With r2SCAN meta-GGA, we obtain for B2PAs [I-42d, #122] (-1.5% axial strain in the [110] direction) a cell length a of 4.625 angstrom, a cell parameter along the c axis of 9.335 angstrom, a ρ of 4.242 g/cm^3, a mean NN distance of 1.979 angstrom, a minimum first-shell coordination distance d_min of B of 1.955 angstrom and a longest B bond length in the first coordination shell of 2.066 angstrom. Calculations on ordered Cd0.5Hg0.5S [P3m1, #156] (-1.2% (0001) biaxial strain) with DFT (PBEsol) yield a cell length a of 4.100 angstrom, a cell parameter along the c axis of 6.827 angstrom, a ρ of 6.300 g/cm^3, a mean NN distance of 2.524 angstrom, a minimum first-shell coordination distance d_min of S of 2.517 angstrom and a longest S bond length in the first coordination shell of 2.538 angstrom. Calculations on AuBiS2 [R-3m] (-0.75% biaxial strain in the (0001) plane) with r2SCAN meta-GGA yield a cell length a of 4.187 angstrom, a cell parameter along the c axis of 22.38 angstrom, a ρ of 6.892 g/cm^3, a mean NN distance of 2.409 angstrom, a minimum first-shell coordination distance d_min of Bi of 2.824 angstrom and a longest Bi bond length in the first coordination shell of 2.824 angstrom. Calculations on Cs4HCl2Br [P2/m, #10] with r2SCAN meta-GGA yield a cell length a of 8.566 angstrom, a lattice parameter b of 4.949 angstrom, a cell parameter along the c axis of 8.582 angstrom, a ρ of 3.308 g/cm^3, a mean NN distance of 3.460 angstrom and a lattice parameter β (conventional cell) of 109.4 °. Calculations on YScAg4 [Cmmm] with r2SCAN meta-GGA yield a cell length a of 5.141 angstrom, a lattice parameter b of 9.063 angstrom, a cell parameter along the c axis of 5.127 angstrom, a ρ of 7.860 g/cm^3 and a mean NN distance of 2.948 angstrom. Calculations on SrO2 [Cmcm, #63] (-1% (001) biaxial strain) with r2SCAN meta-GGA (remark: doubtful: two programs disagree under PBEsol) yield a cell length a of 5.125 angstrom and a lattice parameter b of 8.155 angstrom. Calculations on In2SiSTe2 [Fmm2] with DFT (PBEsol) (remark: doubtful) yield a cell length a of 5.724 angstrom, a lattice parameter b of 5.871 angstrom, a cell parameter along the c axis of 19.31 angstrom and an average Si nearest-neighbor distance of 2.206 angstrom. With r2SCAN meta-GGA, we obtain for RbKAuSb [Ama2] a cell length a of 6.781 angstrom, a lattice parameter b of 7.883 angstrom, a cell parameter along the c axis of 10.79 angstrom, a ρ of 5.106 g/cm^3, a mean NN distance of 3.117 angstrom and an average distance from Rb to its 15 nearest neighbors of 3.974 angstrom.